Simulation summary

TASK predicts that AsGaIn2P2 (Cm, No. 8) has a N(E) within ~0.2 eV of EF of 0.179 states/eV per atom.

r2SCAN-L predicts that Ag2Cu (P63/mmc) has a N(E) within ~0.2 eV of EF of 0.282 states/eV per atom.

HISS predicts that GaGeRu (F-43m, No. 216) has a N(E) within ~0.2 eV of EF of 0.468 states/eV per atom and an avg. Fermi velocity vF of 8.492 10⁵ m/s.

GGA-PBEsol gives CoNZn3 (P4/mmm, No. 123) a N(E) within ~0.2 eV of EF of 0.376 states/eV per atom, a degree of spin polarisation around EF of 1.15 %, a Voigt–Reuss–Hill shear modulus of 28.01 GPa, a polycrystalline Young's modulus (Hill) of 78.38 GPa, a stiffness matrix element C11 of 147.1 GPa and a stiffness matrix element C12 of 100.7 GPa.

SG4 gives Nb2Pt3Ta (P4/mmm, No. 123) a N(E) within ~0.2 eV of EF of 0.595 states/eV per atom.

r²SCAN predicts that CaRuZn2 (P4/mmm, No. 123) has a N(E) within ~0.2 eV of EF of 0.484 states/eV per atom, an avg. Fermi velocity vF of 3.001 10⁵ m/s, an orientationally averaged unscreened plasma frequency of 2.966 eV, an intraband plasma frequency ωp (E ∥ ab) of 2.912 eV, a c-axis unscreened plasma energy of 3.071 eV and a product of resistivity and electron mean free path, averaged over directions of 22.21 10⁻¹⁶ Ω m².

HISS gives SrAg5 (F-43m) (at 1.5 GPa) a N(E) within ~0.2 eV of EF of 0.391 states/eV per atom.

GGA-PBEsol predicts that Sc3S2 (R-3m) (+2.25% shear strain between [11-20] and [0001]) has a N(E) within ~0.2 eV of EF of 0.948 states/eV per atom, an energy difference ΔE with respect to the unstrained lattice of 1.558 meV/atom and a shear stress of 1.155 GPa.

HSE gives CoB (cobalt monoboride) (Cmcm, No. 63) a N(E) within ~0.2 eV of EF of 0.178 states/eV per atom and an avg. Fermi velocity vF of 4.671 10⁵ m/s.

GGA-PBEsol gives CdFeRhSc (F-43m, No. 216) a N(E) within ~0.2 eV of EF of 1.495 states/eV per atom, an avg. Fermi velocity vF of 1.431 10⁵ m/s, a degree of spin polarisation around EF of -78.12 %, a Voigt–Reuss–Hill shear modulus of 31.38 GPa, a polycrystalline Young's modulus (Hill) of 87.15 GPa and a stiffness matrix element C11 of 141.0 GPa.

HSE gives InSi2SrZn (Imm2, No. 44) a N(E) within ~0.2 eV of EF of 0.194 states/eV per atom.

MS0 gives Cd4S5Sn (I4/mmm, No. 139) (under 1 GPa pressure) a N(E) within ~0.2 eV of EF of 0.086 states/eV per atom.

HSE predicts that AgCa (Cmcm, No. 63) has a N(E) within ~0.2 eV of EF of 0.429 states/eV per atom and an avg. Fermi velocity vF of 7.439 10⁵ m/s.

rev-vdW-DF2 predicts that Ga2TaV (Amm2, No. 38) (biaxially strained by +1.6% in the (001) plane, cell otherwise fixed) has a N(E) within ~0.2 eV of EF of 0.374 states/eV per atom and an avg. Fermi velocity vF of 3.215 10⁵ m/s.

HISS gives GaSiTi (Cmcm, No. 63) (-1.2% (001) biaxial strain) a N(E) within ~0.2 eV of EF of 0.300 states/eV per atom, an energy difference ΔE with respect to the unstrained lattice of 3.788 meV/atom and an average in-plane stress (σxx + σyy)/2 (tensile > 0) of -3.543 GPa.

GGA-PBEsol predicts that Al2HfN (Immm, No. 71) has a N(E) within ~0.2 eV of EF of 0.245 states/eV per atom, an avg. Fermi velocity vF of 6.103 10⁵ m/s, a Voigt–Reuss–Hill shear modulus of 75.20 GPa, a polycrystalline Young's modulus (Hill) of 190.7 GPa, an isotropic Poisson ratio (VRH) of 0.268 and a longitudinal sound velocity vl (polycrystalline) of 5.717 km/s.

r2SCAN+rVV10 gives MoTiSe2Te2 (P2/m) (on the lattice of HfTiSe2Te2) a N(E) within ~0.2 eV of EF of 0.356 states/eV per atom, a degree of spin polarisation around EF of 67.22 % and a maximum local spin moment of 1.970 μB.

optB88-vdW gives CuZn5 (R32, No. 155) a N(E) within ~0.2 eV of EF of 0.166 states/eV per atom.

HSE gives AgCu5 (F-43m, No. 216) a N(E) within ~0.2 eV of EF of 0.248 states/eV per atom.

optB88-vdW predicts that AgAl6Ti (P4/mmm, No. 123) has a N(E) within ~0.2 eV of EF of 0.582 states/eV per atom.

HSE12s predicts that AlNTi2 (P63/mmc, No. 194) (+1.12% [0001]/[11-20] shear strain) has a N(E) within ~0.2 eV of EF of 0.367 states/eV per atom, an energy difference ΔE with respect to the unstrained lattice of 0.719 meV/atom and a shear stress of 1.619 GPa.

HSE gives Ta2NbGeSi5 (C2) a N(E) within ~0.2 eV of EF of 0.290 states/eV per atom.

r²SCAN gives MgRuSn (Pmmm, No. 47) (using the MgRuGa cell parameters) a N(E) within ~0.2 eV of EF of 0.364 states/eV per atom and an avg. Fermi velocity vF of 8.092 10⁵ m/s.

HISS gives NbNiSi (Imma, No. 74) a N(E) within ~0.2 eV of EF of 0.383 states/eV per atom.